Calculated properties

* Si: silicon with 1 C added and 3 Si removed, in charge state −2, structure 7dd8a9: PBEsol energy relative to the initial configuration -2.11 eV